First-principles data

crystal & space group & case & method & remark & result \\
\hline
alpha-gallium(III) nitride & - & Mn–vacancy defect pair (Mn_Ga–V_N), spin magnetic moments of 5 and 4 μB in charge states 0 and -1, respectively & HSE06 & - & acceptor ionization energy (-/0) 3.08 eV; Ec − ε(-/0) 0.13 eV \\
magnesium aluminum oxide spinel & Fd-3m & Ru on the Al site & DD-RSH-CAM & less sure for a partly filled d or f shell; the host's gap may be too wide & ε(+/2+) − Ev 2.31 eV; Ec − ε(+/2+) 6.92 eV; ε(0/+) − Ev 4.01 eV; donor ionization energy (0/+) 5.23 eV; acceptor ionization energy (-/0) 5.78 eV; Ec − ε(-/0) 3.46 eV \\
substitutional S on the Se sublattice next to an adjacent V_Se in the same Se sublayer of unsupported monolayer 2H-WSe2 & - & - & rev-vdW-DF2 & such values missed their lab check & acceptor ionization energy (-/0) 1.48 eV; Ec − ε(-/0) 0.12 eV; position of the 0/-1 defect transition level relative to E_vac -3.83 eV \\
zinc-blende GaAs & F-43m & O on As's site next to a vacancy of As, net spin 0 μB at charge +2 and 1 μB at charge +1, in a metastable form at charge +2 & HSE06 & one charge is never the lowest (negative U) & ε(+/2+) − Ev 0.44 eV; Ec − ε(+/2+) 0.91 eV \\
cristobalite-like GeSe2 & I-42d & interstitial Mo & HSE06 & a lower state may be missing; less sure for a partly filled d or f shell; the host's gap may be too narrow; this method missed its lab check & ε(2+/3+) − Ev 0.43 eV; Ec − ε(2+/3+) 2.02 eV; ε(+/2+) − Ev 1.21 eV; Ec − ε(+/2+) 1.24 eV; ε(0/+) − Ev 1.62 eV; donor ionization energy (0/+) 0.83 eV \\
zinc-blende ZnS & - & Zn vacancy, spin magnetic moments of 1 and 0 μB in charge states -1 and -2, respectively & HISS & one charge is never the lowest (negative U); this method missed its lab check & ε(2-/-) − Ev 1.14 eV; Ec − ε(2-/-) 2.78 eV \\
an extra Ni atom in amorphous Ta3N5 & - & mean over cells' lowest sites & r2SCAN+rVV10 on r2SCAN geometries & not checked against measurements; a learned potential made the glass & ε(2+/3+) − Ev 0.44 eV; ε(+/2+) − Ev 1.19 eV \\
interstitial Pt solute atom in hydrogenated amorphous silicon carbonitride SiCN:H (39% H) & - & averaged over the lowest-energy site in each cell & PBEsol on r2SCAN geometries & not checked against measurements; the glass is a bond-switching model; charge or spin leaves the guest in some cells; inside a band & ε(2+/3+) − Ev -1.20 eV \\